Computed values

A (001) film of AuRa₂O₃ (≈13-Å-thick layer, indices in the ordered crystal's lattice basis) was studied in TM, where its computed E_g equals 0.00 eV. Sr5Mg in P-62m was studied in TM, where its computed E_g equals 0.00 eV. The (001) surface of SnZnGe2O6 in C2/c (10.6 Å film) was studied in HISS, where its computed E_g equals 3.86 eV. The (010) surface of SrMg5In2 in Immm (8.7 Å film) was studied in DFT-PBEsol, where its computed E_g equals 0.00 eV. A (100) film of GaCu₂Ca₂ (thickness of about 8 Å, with substitution of the outermost Ca by Ba) was studied in DFT-HSE06, where its computed E_g equals 0.00 eV. the (100) monoclinic Al₅Cu₄Co surface in C2/m (20.0 Å thick layer) was studied in DFT-PBEsol, where its computed E_g equals 0.00 eV. Within DFT-HSE06, the (100) surface of Y2GaSi2 in Immm (8.0 Å film) is found to have a computed E_g of 0.00 eV. Within DFT-HSE06, double perovskite CoCa₂TeO₆ is found to have a computed E_g of 3.58 eV. Within DFT-PBEsol, the (112̄0) rhombohedral Au₆SrSi surface in R3̄m (10.1 Å thick layer) is found to have a computed E_g of 0.00 eV. Within DFT-PBEsol, the (100) orthorhombic MoTaSi surface in Pnma (13.6 Å thick layer) is found to have a computed E_g of 0.00 eV. A (110) film of GaPtCoMn (thickness of about 8 Å, with substitution of the outermost Co by Fe) was studied in DFT-HSE06, where its computed E_g equals 0.00 eV. Within DFT-HSE06, Fe4IrAl5 in P4/mmm is found to have a computed E_g of 0.00 eV.